Computed values

[r²SCAN + T-matrix and Boltzmann transport] beta-silicon nitride, hafnium substituting for silicon (HfSi), direction-averaged, at a neutral defect density of 1e20 cm^-3 (remark: this method missed its lab check; this method makes the pure crystal's conductivity far too high): extra thermal resistivity at room temperature = 13 m K/kW